DFT results

TaSeTe (No. 156) by r2SCAN+SOC -> density of states within about 0.2 eV of the Fermi energy 0.610 states/eV per atom, mean Fermi velocity ⟨vF⟩ 4.613 10⁵ m/s
Sc5BiTe4 (No. 12), phosphorus substituting for tellurium (site 1 of 2), 1 of 12 replaced by r²SCAN -> unit-cell edge length a 7.205 Å, lattice parameter b 20.80 Å, c-axis lattice parameter 4.158 Å, ⟨dNN⟩ (dopant site, 6-fold coordination) 2.536 Å, relative change in volume per atom -1.373 %
HfZr2Zn3 (P4/mmm), (110) surface, 4.6 Å film by r2SCAN+SOC (remark: doubtful: it includes the strain energy of another functional's geometry) -> surface energy γ 1.9 J/m2
LaRu2Sb2 (I4/mmm), (101) surface, 4.1 Å film by PBEsol+DMFT -> highest long-lived on-site d-electron moment in the paramagnetic (PM) phase 0.298 μB, largest unscreened (instantaneous) d-shell local moment 1.571 μB, QP mass enhancement 1.220
Cs2NaVF6 (No. 166), neutral vanadium vacancy (site 2 of 2), 40-atom supercell by GGA-PBEsol -> calculated width of the largest electronic gap close to EF 0.540 eV, calculated HOMO-LUMO energy gap ΔEHL 0.000 eV
TiTa5Ni2 (P-4m2) by PET-OMat-S (machine-learned potential) -> volume 16 Å³ per atom
Sr2Pt2Pd2P3 (I-4m2), (100) surface, 8.3 Å film by r²SCAN -> density of states within about 0.2 eV of the Fermi energy 0.422 states/eV per atom
Mg3Cd2HgTe6 (No. 8) by r²SCAN -> ΔHf -0.7 eV per atom
Fe2Pt5Ge (Pbam), Si substituting for Ge, 1 in 4 by HSE06 -> density of states within about 0.4 eV of the Fermi energy 0.214 states/eV per atom, total magnetization of the cell 0.000 μB, max. atomic spin moment ms 3.593 μB
GaI2 (No. 12), neutral gallium vacancy, 24-atom supercell by rVV10 (remark: doubtful) -> total magnetization of the cell 0.486 μB, max. atomic spin moment ms 0.061 μB
MgCdZn2O4 (No. 82), nitrogen substituting for oxygen, 1 of 16 replaced by SOGGA (remark: doubtful: it includes the strain energy of another functional's geometry) -> substitution energy 4.7 eV
(100)-oriented Lu4Hf3O12 surface (No. 2), 12.0 Å slab by HSE06 -> calculated energy gap 5.0 eV
Si8CGe7 (No. 25), neutral germanium vacancy (site 3 of 5), 32-atom supercell, elemental reference states by SevenNet-l3i5 (machine-learned potential) -> formation energy 1.6 eV
Mn3Fe8Si5 (No. 221), neutral silicon vacancy (site 2 of 3), 32-atom supercell by r²SCAN (remark: doubtful) -> density of states within about 0.4 eV of the Fermi energy 0.532 states/eV per atom, spin polarisation in the vicinity of the Fermi level 71.03 %, total magnetization of the cell 14.03 μB, max. atomic spin moment ms 2.781 μB
SnGe2STe2 (No. 156), neutral sulfur vacancy, 24-atom supercell, elemental reference states by HSE06 (remark: doubtful: it includes the strain energy of another functional's geometry) -> formation energy 2.3 eV
Mo3S5Te, iodine substituting for sulfur (site 3 of 5) in a sheet, 1 of 15 replaced by HSEsol (remark: doubtful) -> electron affinity χ 3.9 eV
SrMgLaIn (No. 216) by r²SCAN -> density of states within about 0.4 eV of the Fermi energy 0.635 states/eV per atom
Ni2SSe3 (No. 12) by LDA -> density of states within about 0.4 eV of the Fermi energy 0.482 states/eV per atom
Be2Cd2Zn3S7 (No. 8), neutral zinc-on-beryllium antisite defect (site 1 of 2), 42-atom supercell by r²SCAN -> calculated width of the largest electronic gap close to EF 2.605 eV, calculated HOMO-LUMO energy gap ΔEHL 2.605 eV
Pd3CuGa2 (P4/mmm) by GGA-PBEsol -> density of states within about 0.4 eV of the Fermi energy 0.360 states/eV per atom
AgBO2 (C2/m), Zn substituting for B, 1 in 8 by HSE06 (remark: doubtful: it includes the strain energy of another functional's geometry) -> substitution energy 5.8 eV
(010)-oriented V4NiGa surface (No. 65), 12.4 Å slab by HSE12 -> work function Φ 4.5 eV
Hf5TaRu6 (No. 71) by HSE12s -> density of states within about 0.4 eV of the Fermi energy 0.265 states/eV per atom
Li4SnPbS4Se2 (No. 8) by r²SCAN -> volume 24 Å³ per atom
(001)-oriented FeCoNi surface (No. 62), 14.9 Å slab by r²SCAN (remark: doubtful: the cells may differ in a second way, such as a distortion that only some of them made, so their differences needn't come from the stated change) -> work function Φ 4.1 eV
(110)-oriented Ta2Ru surface (No. 123), 9.0 Å slab by MACE-MPA-0 (machine-learned potential) -> surface energy γ 2.2 J/m2
Zr6TiBi2 (P31m), neutral Bi vacancy, 27-atom cell by SCAN -> density of states within about 0.4 eV of the Fermi energy 0.841 states/eV per atom
Sr2MoO5 (C2/m), Rb substituting for Sr (6-fold site), 1 in 8 by GGA-PBEsol -> substitution energy 4.2 eV
YScIn2N4 (No. 139), neutral interstitial fluorine atom, 32-atom supercell, elemental reference states by HSE06 (remark: doubtful: it includes the strain energy of another functional's geometry) -> formation energy 0.0 eV
LaCrF6 (No. 225) by PBEsol+U (remark: doubtful) -> CBM effective mass 1.75 m₀
(010)-oriented Hf6CoPd2 surface (No. 38), 13.7 Å slab by HSE06 (remark: doubtful: it includes the strain energy of another functional's geometry) -> surface energy γ 1.5 J/m2
Pd2Se3 (No. 63), nanosheet, 3-layer slab by r2SCAN+D3(BJ) -> cleavage energy Ecl 0.4 J/m2